Simulation summary

According to detailed balance with unit sticking on r2SCAN+rVV10//rev-vdW-DF2, surface-bound SiH3F on silicon-terminated tetragonal MoSi2(112) (remark: the same calculation in rev-vdW-DF2 missed its lab check on binding energies) has a log10 of the desorption rate constant in s⁻¹ at 200 °C of 12.0, a log10 of the desorption rate constant in s⁻¹ at 300 °C of 12.4 and a log10 of the desorption rate constant in s⁻¹ at 400 °C of 12.7.
At the detailed balance with unit sticking on r2SCAN+rVV10//rev-vdW-DF2 level, AlClI2 adsorbed on Al-terminated Al3Ta(110) (remark: the same calculation in rev-vdW-DF2 missed its lab check on binding energies) shows a log10 of the desorption rate constant in s⁻¹ at 200 °C of -10.1, a log10 of the desorption rate constant in s⁻¹ at 300 °C of -5.4 and a log10 of the desorption rate constant in s⁻¹ at 400 °C of -2.0.
At the detailed balance with unit sticking on rev-vdW-DF2 level, CO/NiSi(010) (Ni/Si-terminated, axis convention b < a < c) (remark: this method missed its lab check on binding energies) shows a log10 of the desorption rate constant in s⁻¹ at 200 °C of 3.1, a log10 of the desorption rate constant in s⁻¹ at 300 °C of 5.3 and a log10 of the desorption rate constant in s⁻¹ at 400 °C of 6.7.
At the detailed balance with unit sticking on optB88-vdW//rev-vdW-DF2 level, Al[MeC(NiPr)2]Cl2 adsorbed on AlCo-terminated CoAl(110) (iPr-amd: N,N'-diisopropylacetamidinate) (remark: the same calculation in rev-vdW-DF2 missed its lab check on binding energies; the program warned about an electronic state) shows a log10 of the desorption rate constant in s⁻¹ at 200 °C of 3.7, a log10 of the desorption rate constant in s⁻¹ at 300 °C of 6.6 and a log10 of the desorption rate constant in s⁻¹ at 400 °C of 8.7.
At the detailed balance with unit sticking on rev-vdW-DF2 level, CH3NH2/NiAl(110) with mixed Al/Ni termination (remark: this method missed its lab check on binding energies) shows a log10 of the desorption rate constant in s⁻¹ at 200 °C of 5.9, a log10 of the desorption rate constant in s⁻¹ at 300 °C of 7.7 and a log10 of the desorption rate constant in s⁻¹ at 400 °C of 8.9.
At the detailed balance with unit sticking on optB88-vdW//rev-vdW-DF2 level, SiH3Cl on the Si/Ti-terminated C54 TiSi2(131) surface (a < b < c setting) (remark: the same calculation in rev-vdW-DF2 missed its lab check on binding energies; some starts fell apart, so it may be short-lived) shows a log10 of the desorption rate constant in s⁻¹ at 200 °C of 0.7, a log10 of the desorption rate constant in s⁻¹ at 300 °C of 3.4 and a log10 of the desorption rate constant in s⁻¹ at 400 °C of 5.2.
At the detailed balance with unit sticking on optB88-vdW//rev-vdW-DF2 level, SiH3Cl/RuSi(110) (CsCl-type, Ru/Si-terminated) (remark: the same calculation in rev-vdW-DF2 missed its lab check on binding energies; some starts fell apart, so it may be short-lived) shows a log10 of the desorption rate constant in s⁻¹ at 200 °C of 0.9, a log10 of the desorption rate constant in s⁻¹ at 300 °C of 3.6 and a log10 of the desorption rate constant in s⁻¹ at 400 °C of 5.4.
According to detailed balance with unit sticking on optB88-vdW//rev-vdW-DF2, SiF3I adsorption on Si-terminated MnP-type RhSi(011), axes ordered b < a < c (remark: the same calculation in rev-vdW-DF2 missed its lab check on binding energies) has a log10 of the desorption rate constant in s⁻¹ at 200 °C of 11.1, a log10 of the desorption rate constant in s⁻¹ at 300 °C of 11.9 and a log10 of the desorption rate constant in s⁻¹ at 400 °C of 12.4.
According to detailed balance with unit sticking on optB88-vdW//rev-vdW-DF2, adsorbed HI on Al-terminated θ-CuAl2(001) (remark: the same calculation in rev-vdW-DF2 missed its lab check on binding energies; some starts fell apart, so it may be short-lived) has a log10 of the desorption rate constant in s⁻¹ at 200 °C of 11.1, a log10 of the desorption rate constant in s⁻¹ at 300 °C of 11.7 and a log10 of the desorption rate constant in s⁻¹ at 400 °C of 12.0.
At the detailed balance with unit sticking on optB88-vdW//rev-vdW-DF2 level, Pt(PF3)4 on the silicon-terminated PtSi(011) surface, Miller index referred to axes b < a < c (remark: the same calculation in rev-vdW-DF2 missed its lab check on binding energies) shows a log10 of the desorption rate constant in s⁻¹ at 200 °C of 10.1, a log10 of the desorption rate constant in s⁻¹ at 300 °C of 11.3 and a log10 of the desorption rate constant in s⁻¹ at 400 °C of 12.1.
According to detailed balance with unit sticking on optB88-vdW//rev-vdW-DF2, Ru(PhEt)(chd) adsorbed on Ru(10-15) (PhEt: ethylbenzene, chd: 1,3-cyclohexadiene) (remark: the same calculation in rev-vdW-DF2 missed its lab check on binding energies; a bond is so stretched that an adsorbate may be little more than its pieces; some starts fell apart, so it may be short-lived) has a log10 of the desorption rate constant in s⁻¹ at 200 °C of -39.0, a log10 of the desorption rate constant in s⁻¹ at 300 °C of -28.8 and a log10 of the desorption rate constant in s⁻¹ at 400 °C of -21.8.
At the detailed balance with unit sticking on r2SCAN+rVV10//rev-vdW-DF2 level, AlH2(EtCp) adsorbed on Al-terminated RuAl(100) (remark: the same calculation in rev-vdW-DF2 missed its lab check on binding energies) shows a log10 of the desorption rate constant in s⁻¹ at 200 °C of -10.6, a log10 of the desorption rate constant in s⁻¹ at 300 °C of -5.5 and a log10 of the desorption rate constant in s⁻¹ at 400 °C of -1.9.
At the detailed balance with unit sticking on optB88-vdW//rev-vdW-DF2 level, Al(N(CH3)2)(CH3)2 adsorbed on Al-terminated Al3Ti(110) (remark: the same calculation in rev-vdW-DF2 missed its lab check on binding energies; some starts fell apart, so it may be short-lived) shows a log10 of the desorption rate constant in s⁻¹ at 200 °C of 2.4, a log10 of the desorption rate constant in s⁻¹ at 300 °C of 5.3 and a log10 of the desorption rate constant in s⁻¹ at 400 °C of 7.4.
At the detailed balance with unit sticking on RPBE//rev-vdW-DF2 level, SiH3OH* on Si-terminated Mo5Si3(110) (remark: the same calculation in rev-vdW-DF2 missed its lab check on binding energies) shows a log10 of the desorption rate constant in s⁻¹ at 200 °C of 10.1, a log10 of the desorption rate constant in s⁻¹ at 300 °C of 11.3 and a log10 of the desorption rate constant in s⁻¹ at 400 °C of 12.1.
At the detailed balance with unit sticking on RPBE//rev-vdW-DF2 level, adsorbed SiH3N(CH3)2 on Mo(111) (remark: the same calculation in rev-vdW-DF2 missed its lab check on binding energies; some starts fell apart, so it may be short-lived) shows a log10 of the desorption rate constant in s⁻¹ at 200 °C of 5.6, a log10 of the desorption rate constant in s⁻¹ at 300 °C of 7.7 and a log10 of the desorption rate constant in s⁻¹ at 400 °C of 9.2.
According to detailed balance with unit sticking on r2SCAN+rVV10//rev-vdW-DF2, chd adsorbed on Si-terminated tetragonal WSi2(112) (chd: 1,3-cyclohexadiene) (remark: the same calculation in rev-vdW-DF2 missed its lab check on binding energies) has a log10 of the desorption rate constant in s⁻¹ at 200 °C of -5.4, a log10 of the desorption rate constant in s⁻¹ at 300 °C of -1.3 and a log10 of the desorption rate constant in s⁻¹ at 400 °C of 1.6.
At the detailed balance with unit sticking on rev-vdW-DF2 level, adsorbed CO on Sc–Si-terminated ScSi(010) (lattice constants ordered c < a < b) (remark: this method missed its lab check on binding energies; the program warned about an electronic state) shows a log10 of the desorption rate constant in s⁻¹ at 200 °C of -1.0, a log10 of the desorption rate constant in s⁻¹ at 300 °C of 1.9 and a log10 of the desorption rate constant in s⁻¹ at 400 °C of 4.0.
At the detailed balance with unit sticking on r2SCAN+rVV10//rev-vdW-DF2 level, CH2NH/IrAl(110) with mixed Al/Ir termination (remark: the same calculation in rev-vdW-DF2 missed its lab check on binding energies) shows a log10 of the desorption rate constant in s⁻¹ at 200 °C of -1.1, a log10 of the desorption rate constant in s⁻¹ at 300 °C of 2.3 and a log10 of the desorption rate constant in s⁻¹ at 400 °C of 4.6.
At the detailed balance with unit sticking on RPBE//rev-vdW-DF2 level, adsorbed Al(CH3)Cl2 on Ni(111) (remark: the same calculation in rev-vdW-DF2 missed its lab check on binding energies; a bond is so stretched that an adsorbate may be little more than its pieces; some starts fell apart, so it may be short-lived) shows a log10 of the desorption rate constant in s⁻¹ at 200 °C of 12.0, a log10 of the desorption rate constant in s⁻¹ at 300 °C of 12.8 and a log10 of the desorption rate constant in s⁻¹ at 400 °C of 13.3.
According to detailed balance with unit sticking on optB88-vdW//rev-vdW-DF2, HCHO adsorbed on Rh(211) (remark: the same calculation in rev-vdW-DF2 missed its lab check on binding energies) has a log10 of the desorption rate constant in s⁻¹ at 200 °C of 2.1, a log10 of the desorption rate constant in s⁻¹ at 300 °C of 4.5 and a log10 of the desorption rate constant in s⁻¹ at 400 °C of 6.3.
At the detailed balance with unit sticking on rev-vdW-DF2 level, adsorbed Zn(C2H5)F on W(110) (remark: this method missed its lab check on binding energies; an adsorbate has partly split) shows a log10 of the desorption rate constant in s⁻¹ at 200 °C of -5.5, a log10 of the desorption rate constant in s⁻¹ at 300 °C of -1.8 and a log10 of the desorption rate constant in s⁻¹ at 400 °C of 0.7.
At the detailed balance with unit sticking on RPBE//rev-vdW-DF2 level, CH3I/CoSi(100) with mixed Co/Si termination (remark: the same calculation in rev-vdW-DF2 missed its lab check on binding energies) shows a log10 of the desorption rate constant in s⁻¹ at 200 °C of 12.0, a log10 of the desorption rate constant in s⁻¹ at 300 °C of 12.5 and a log10 of the desorption rate constant in s⁻¹ at 400 °C of 12.8.
At the detailed balance with unit sticking on optB88-vdW//rev-vdW-DF2 level, adsorbed POF3 on Co(0001) (remark: the same calculation in rev-vdW-DF2 missed its lab check on binding energies; some starts fell apart, so it may be short-lived) shows a log10 of the desorption rate constant in s⁻¹ at 200 °C of 11.8, a log10 of the desorption rate constant in s⁻¹ at 300 °C of 12.4 and a log10 of the desorption rate constant in s⁻¹ at 400 °C of 12.7.
At the detailed balance with unit sticking on rev-vdW-DF2 level, atomic I adsorbed on N-terminated ε-TaN(10-11) (remark: this method missed its lab check on binding energies) shows a log10 of the desorption rate constant in s⁻¹ at 200 °C of -26.1, a log10 of the desorption rate constant in s⁻¹ at 300 °C of -19.1 and a log10 of the desorption rate constant in s⁻¹ at 400 °C of -14.2.
At the detailed balance with unit sticking on rev-vdW-DF2 level, BH2F adsorbed on Ir(211) (remark: this method missed its lab check on binding energies; a bond is so stretched that an adsorbate may be little more than its pieces; some starts fell apart, so it may be short-lived) shows a log10 of the desorption rate constant in s⁻¹ at 200 °C of 2.5, a log10 of the desorption rate constant in s⁻¹ at 300 °C of 5.0 and a log10 of the desorption rate constant in s⁻¹ at 400 °C of 6.6.
At the detailed balance with unit sticking on optB88-vdW//rev-vdW-DF2 level, AlCpI2 adsorbed on Al/Sc-terminated Al3Sc(111) (remark: the same calculation in rev-vdW-DF2 missed its lab check on binding energies) shows a log10 of the desorption rate constant in s⁻¹ at 200 °C of -9.1, a log10 of the desorption rate constant in s⁻¹ at 300 °C of -4.5 and a log10 of the desorption rate constant in s⁻¹ at 400 °C of -1.3.
According to detailed balance with unit sticking on rev-vdW-DF2, SiClF3/Ti5Si3(0001) with mixed Si/Ti termination (remark: this method missed its lab check on binding energies; the program warned about an electronic state; some starts fell apart, so it may be short-lived) has a log10 of the desorption rate constant in s⁻¹ at 200 °C of -2.0, a log10 of the desorption rate constant in s⁻¹ at 300 °C of 1.3 and a log10 of the desorption rate constant in s⁻¹ at 400 °C of 3.5.
At the detailed balance with unit sticking on r2SCAN+rVV10//rev-vdW-DF2 level, SiHI3* on Si-terminated TaSi2(10-12) (remark: the same calculation in rev-vdW-DF2 missed its lab check on binding energies) shows a log10 of the desorption rate constant in s⁻¹ at 200 °C of 10.8, a log10 of the desorption rate constant in s⁻¹ at 300 °C of 11.9 and a log10 of the desorption rate constant in s⁻¹ at 400 °C of 12.6.
At the detailed balance with unit sticking on rev-vdW-DF2 level, cyclo[CH(SiH3)CHCHCHCH] adsorbed on Si-terminated TiSi(210) (axes b < c < a) (remark: this method missed its lab check on binding energies) shows a log10 of the desorption rate constant in s⁻¹ at 200 °C of 0.7, a log10 of the desorption rate constant in s⁻¹ at 300 °C of 3.8 and a log10 of the desorption rate constant in s⁻¹ at 400 °C of 6.0.
At the detailed balance with unit sticking on RPBE//rev-vdW-DF2 level, AlCl2I/RhAl(110) with mixed Al/Rh termination (remark: the same calculation in rev-vdW-DF2 missed its lab check on binding energies; a pose with a barely broken bond is lower; some starts fell apart, so it may be short-lived) shows a log10 of the desorption rate constant in s⁻¹ at 200 °C of 4.2, a log10 of the desorption rate constant in s⁻¹ at 300 °C of 6.3 and a log10 of the desorption rate constant in s⁻¹ at 400 °C of 7.8.
At the detailed balance with unit sticking on rev-vdW-DF2 level, CH3CH2CH2CH3 adsorbed on Si-terminated ZrSi2(021) (axes c < a < b) (remark: this method missed its lab check on binding energies) shows a log10 of the desorption rate constant in s⁻¹ at 200 °C of 12.0, a log10 of the desorption rate constant in s⁻¹ at 300 °C of 12.5 and a log10 of the desorption rate constant in s⁻¹ at 400 °C of 12.8.